Computed values

TaN (space group P-6m2), WC-type structure, in shear on (10-10) along [-12-10], other stresses relaxed by PBEsol (remark: not checked against measurements) → critical engineering shear strain at the stress peak 28 %
lithium tantalate (space group R3c), LiNbO3-type crystal, [01-1-1] shear loading on (01-12), cell otherwise free to relax by PBEsol (remark: not checked against measurements; the crystal gives way abruptly) → critical engineering shear strain at the stress peak 14.9 %
nickel monoaluminide (space group Pm-3m), under (123)[-1-11] shear, all other stress components relaxed by RPBE (remark: not checked against measurements) → critical engineering shear strain at the stress peak 38.5 %
MoSi2 (space group I4/mmm), C11b structure, in shear on (001) along [110], other stresses relaxed by PBEsol (remark: not checked against measurements) → critical engineering shear strain at the stress peak 24.5 %
zinc(II) oxide (space group P63mc), wurtzite, (0001)[1-100] shear, all other stress components relaxed by r2SCAN (remark: not checked against measurements) → critical engineering shear strain at the stress peak 31.5 %